1. BiBa$_{4}$AsO (I4mm): r2SCAN + SOC (remark: The undoped crystal's own electrons and holes change the coefficient by 10 μV/K or more up to 10¹⁸ per cm³ at 600 K and up to 10¹⁹ at 900 K, and the second set's often at heavier doping and lower temperature too. Those values hang on the gap, and on giving electrons and holes the same relaxation time. r2SCAN usually makes a gap too narrow. HSE06 gives these bands a gap of 0.70 eV) undoped carriers of each sign (300 K) 1.5e+14 per cm³, undoped carriers of each sign (600 K) 9.4e+16 per cm³, undoped carriers of each sign (900 K) 1.2e+18 per cm³
2. CoMgCaF$_{6}$ (P$\bar{3}$1c): r2SCAN+U rms displacement along one axis at 298 K (Ca) 0.087 Å, rms displacement along one axis at 298 K (Mg) 0.088 Å, rms displacement along one axis at 298 K (Co) 0.087 Å, rms displacement along one axis at 298 K (F) 0.109 Å
3. Sn$_{3}$SrSe$_{4}$ (Pm): r2SCAN+rVV10 and r2SCAN (remark: signs depend on the cell's orientation) piezoelectric strain coefficient (d11) -6.5 pC/N, piezoelectric strain coefficient (d12) 3.3 pC/N, piezoelectric strain coefficient (d13) 6.6 pC/N, piezoelectric strain coefficient (d15) -31.2 pC/N, piezoelectric strain coefficient (d24) -34.4 pC/N, piezoelectric strain coefficient (d26) -2.9 pC/N
4. NbBiSr$_{2}$O$_{6}$ (Pn$\bar{3}$): r2SCAN (remark: has imaginary modes; without LO-TO splitting) highest zone-center phonon 754 cm-1
5. zinc telluride (ZnTe) (Cmcm): r2SCAN + SOC (remark: The undoped crystal's own electrons and holes change the coefficient by 10 μV/K or more up to 10²¹ per cm³ at 300 K, up to 10²¹ at 600 K and up to 10²¹ at 900 K, and the second set's often at heavier doping and lower temperature too. Those values hang on the overlap, and on giving electrons and holes the same relaxation time. r2SCAN can close a real gap) undoped Seebeck coefficient with scattering by density of states (300 K) 7 μV/K, undoped Seebeck coefficient with scattering by density of states (600 K) 6 μV/K, undoped Seebeck coefficient with scattering by density of states (900 K) -1 μV/K
6. Eu(OH)Br (C2/m): r2SCAN rms displacement along one axis at 0 K (Eu) 0.041 Å, rms displacement along one axis at 0 K (O) 0.066 Å, rms displacement along one axis at 0 K (H) 0.156 Å, rms displacement along one axis at 0 K (Br) 0.052 Å
7. Rb3CoO2 (Pnma): r2SCAN mean on site force constant (Rb) 38 N/m, mean on site force constant (Co) 253 N/m, mean on site force constant (O) 141 N/m
8. Nb3Sb2Te5 (I-43m), holes: r2SCAN + SOC (remark: The undoped crystal's own electrons and holes change the coefficient by 10 μV/K or more up to 10¹⁹ per cm³ at 900 K, and the second set's often at heavier doping and lower temperature too. Those values hang on the gap, and on giving electrons and holes the same relaxation time. r2SCAN usually makes a gap too narrow. HSE06 gives these bands a gap of 1.17 eV) Seebeck coefficient at 600 K (doping 1e+18 per cm³) 716 μV/K, Seebeck coefficient at 600 K (doping 1e+19 per cm³) 519 μV/K, Seebeck coefficient at 600 K (doping 1e+20 per cm³) 321 μV/K, Seebeck coefficient at 600 K (doping 1e+21 per cm³) 132 μV/K
9. ordered Ga$_{0.5}$Al$_{0.5}$Sb (R3m), T = 600 K: r2SCAN+rVV10 frequency below which heat is carried (50%) 38 cm-1, frequency below which heat is carried (90%) 85 cm-1
10. fluorite-type In$_{2}$Pt: r2SCAN (remark: without LO-TO splitting) highest zone-center phonon 137 cm-1
11. CuSrF$_{5}$ (C2/c): r2SCAN volume 15.3 Å³/atom
12. Pt3In2 (P63/mmc), Pt 4f core level, reference: platinum, in space group 225: r2SCAN binding energy from the Fermi level 71.42 eV, binding energy shift 0.35 eV, initial state part of the shift -0.36 eV, screening part of the shift 0.71 eV
13. thorium nitride bromide (ThNBr) (P4/nmm), conduction-band electrons: r2SCAN + SOC Seebeck coefficient at 900 K (doping 1e+18 per cm³) -596 μV/K, Seebeck coefficient at 900 K (doping 1e+19 per cm³) -398 μV/K, Seebeck coefficient at 900 K (doping 1e+20 per cm³) -208 μV/K, Seebeck coefficient at 900 K (doping 1e+21 per cm³) -60 μV/K
14. SnCdCu$_{2}$SeS$_{3}$ (Cm): r2SCAN + SOC (remark: The undoped crystal's own electrons and holes change the coefficient by 10 μV/K or more up to 10¹⁸ per cm³ at 300 K, up to 10¹⁹ at 600 K and up to 10²⁰ at 900 K, and the second set's often at heavier doping and lower temperature too. Those values, of which some even have their sign reversed, hang on the gap, and on giving electrons and holes the same relaxation time. r2SCAN usually makes a gap too narrow. HSE06 gives these bands a gap of 0.97 eV) undoped Seebeck coefficient (best conducting, 300 K) -297 μV/K, undoped Seebeck coefficient (best conducting, 600 K) -147 μV/K, undoped Seebeck coefficient (best conducting, 900 K) -109 μV/K, undoped Seebeck coefficient (second, 300 K) -246 μV/K, undoped Seebeck coefficient (second, 600 K) -128 μV/K, undoped Seebeck coefficient (second, 900 K) -83 μV/K
15. CsCl-type NiMn, T = 600 K: r2SCAN median free path (heat carriers) 14 nm, median speed (heat carriers) 2.9 km/s, median lifetime (heat carriers) 4.8 ps
16. SrNaP (P$\bar{6}$2m): r2SCAN+rVV10 mean on site force constant (Na) 47 N/m, mean on site force constant (Sr) 67 N/m, mean on site force constant (P) 75 N/m
17. barium calcium fluoroborate (BaCa(BO$_{3}$)F) (Cm): r2SCAN (remark: signs depend on the cell's orientation) electrons' part of the Pockels coefficient (r23) 0.46 pm/V, electrons' part of the Pockels coefficient (r13) -0.47 pm/V, electrons' part of the Pockels coefficient (r51) -0.49 pm/V, electrons' part of the Pockels coefficient (r33) -0.02 pm/V, electrons' part of the Pockels coefficient (r31) 0.07 pm/V, electrons' part of the Pockels coefficient (r62) 0.07 pm/V
18. Li3CeSb2 (P-3m1): r2SCAN and HSE06 strongest infrared line 192 cm-1, strongest infrared line's intensity 1064 km/mol, total infrared intensity 2432 km/mol, highest polar longitudinal frequency 375 cm-1
19. Bi$_{2}$AgSbS$_{6}$ (R3): r2SCAN+rVV10 and r2SCAN elastic constant (C15) 4.5 GPa
20. PtSrSi (P2$_{1}$3): HSE06 + SOC undoped Seebeck coefficient with scattering by density of states (300 K) -2 μV/K, undoped Seebeck coefficient with scattering by density of states (600 K) -1 μV/K, undoped Seebeck coefficient with scattering by density of states (900 K) 0 μV/K
21. ZnMgGeO$_{4}$ (P4$_{1}$22): r2SCAN electronic permittivity 3.55, ionic permittivity 5.78, refractive index 1.88, birefringence 0.001, reflectance below the gap 0.094, electronic polarisability 7.87 Å³ per formula unit
22. ordered Cs$_{0.5}$Li$_{0.5}$NH$_{2}$SO$_{3}$ (P$\bar{1}$): r2SCAN electron Frohlich coupling 3.91, electron polaron binding 142 meV, electron polaron mass 1.3 m_e, hole Frohlich coupling 15.9, mean longitudinal polar phonon 34 meV
23. niobium(IV) bromide (NbBr$_{4}$) (C2/m): r2SCAN+rVV10 calculated band gap 1.05 eV
24. P$_{2}$TeSe$_{6}$ (R3), conduction-band electrons: HSE06 + SOC Seebeck coefficient at 600 K (doping 1e+18 per cm³) -688 μV/K, Seebeck coefficient at 600 K (doping 1e+19 per cm³) -490 μV/K, Seebeck coefficient at 600 K (doping 1e+20 per cm³) -294 μV/K, Seebeck coefficient at 600 K (doping 1e+21 per cm³) -115 μV/K